Task: estimate the vdW-DF-cx result for CuI (C2/m, no. 12).
Answer: calculated band-gap energy 0.00 eV
When CuI (F-43m) is measured, the band gap is 3.0 eV (approximate).

Q: What does r²SCAN+U give for Mn4VO5 (C2/m)?
A: The calculated smallest valence-to-conduction band separation at the same k-point is 1.27 eV.

Q: What does r²SCANh give for Sr2YSbO6 (Fm-3m)?
A: The magnetic moment is 0.00 μB/atom.

Task: estimate the r²SCAN+U result for CrO2 (I-42d, no. 122).
Answer: volumetric mass density 2.78 g/cc, energy relative to competing phases 274 meV atom⁻¹ and density of states at the Fermi energy 0.06 per eV per atom
As measured, CrO2 (rutile, P42/mnm) has a density of 4.89 g/cm³ (X-ray density).